Simulation summary

Crystal; Symmetry; Method; Calculated band gap [eV]
monoclinic NaLaCd2O4; P2/m, No. 10; HSE06; 3.09
tetragonal KGaTe2; I-42d, No. 122; HSE06; 2.13
monoclinic LaBiNb2O8; C2, No. 5; HSE06; 4.73
orthorhombic Cs2TiS3; Cmcm, No. 63; GW (G0W0 from r²SCAN); 2.68
orthorhombic SrBiI; Imm2, No. 44; r²SCAN+rVV10; 0.00
tetragonal LaRuGeH; P4/nmm, No. 129; r²SCAN; 0.00
Nb2Sb3S4F; P-6m2; vdW-DF-cx; 0.00
orthorhombic Na2GeBr4; Fmm2, No. 42; evGW0; 4.15